Calculated properties

Q: What does GGA-PBEsol give for tetragonal Ni₄Cu₅ in I4/mmm?
A: The magnetic moment per atom is 0.05 Bohr magnetons per atom.

Q: What does rev-vdW-DF2 give for monoclinic Ge₂Bi₃SbTe₈ in Cm?
A: The atomic volume is 32.8 Å³ per atom.

Task: estimate the DFT-LDA result for the (001) surface plane of tetragonal Rh₂MoO₆ in P4₂/mnm (9.0 Å thick film) (remark: doubtful: it includes the strain energy of another functional's geometry).
Answer: surface energy γ 1.90 J/m^2

Task: estimate the r²SCAN result for a Nb_Ta× center (site 1 of 2) in rhombohedral TiTa₂NbC₄ in R3m (32-atom simulation cell, with respect to the elemental phases).
Answer: formation energy 0.09 eV

Task: estimate the DFT-LDA result for the (100) surface of Cs2CuBrCl6 in I4/mmm (15.0 Å film).
Answer: electron affinity 6.21 eV

Task: estimate the PBEsol+DMFT result for the (110) surface plane of cubic PdNiIn₂ in Fm3̄m (4.5 Å thick film).
Answer: highest long-lived on-site d-electron moment in the paramagnetic (PM) phase 0.162 μB, maximum equal-time d-shell moment 0.969 μB and mass enhancement m*/m 1.337

Task: estimate the GGA-PBEsol result for a Sb_Sn center in rhombohedral Mo₆SnSe₈ in R3̄ (1 of 4 replaced).
Answer: energy of substitution 0.75 eV

Task: estimate the MACE-MPA-0 (machine-learned potential) result for tetragonal RuZn₄ in I4/m.
Answer: Voigt–Reuss–Hill shear modulus 31.74 GPa, isotropic Young's modulus in the Voigt–Reuss–Hill (VRH) scheme 85.71 GPa, C11 130.8 GPa, C12 60.17 GPa, C13 92.48 GPa and C33 109.0 GPa